Simulation summary

We ran MACE-MPA-0 (machine-learned potential) on GeScSbSe4 (space group I-4m2) and found that its E_form is -0.65 eV/atom.
When CaHfNi4Si4 (space group C2/m) is calculated with PBE (remark: doubtful: it includes the strain energy of another functional's geometry), the E_form is -0.66 eV/atom.
We ran MACE-MPA-0 (machine-learned potential) on GaIn5PAs5 (space group Cm) and found that its E_form is -0.26 eV/atom.
When Cs2ClBr (space group P4/mmm) is calculated with PET-OMAD-S (machine-learned potential), the E_form is -1.94 eV/atom.
We ran LAK on InScO3 (space group P3m1) and found that its E_form is -2.81 eV/atom.
When RuTiSi (space group Pnma) is calculated with MACE-MPA-0 (machine-learned potential) (remark: doubtful: it relaxed to a cell whose proportions differ from the given one's by over 8%), the E_form is -0.82 eV/atom.
When SnGe3Si2N8 (space group Pm) is calculated with MACE-MPA-0+D3(BJ) (machine-learned potential), the E_form is -0.48 eV/atom.
When PbHfCSn (space group P3m1) is calculated with r2SCAN+rVV10 (remark: doubtful: it includes the strain energy of another functional's geometry), the E_form is 0.05 eV/atom.